Within GGA-PBEsol, Cu1 Ga1 Pd1 Pt1 [P4/nmm, #129] is found to have an average volume per atom of 14 Å3/atom.

Within r2SCAN+rVV10, SrHgBiSb [I4/mmm] is found to have a density ρ of 8.63 g/cm3, an energy relative to the most stable decomposition products of 43 meV atom⁻¹, a cohesive energy of the solid of 2.57 eV atom⁻¹ and an electronic density of states at the Fermi level N(EF) of 0.26 per eV per atom.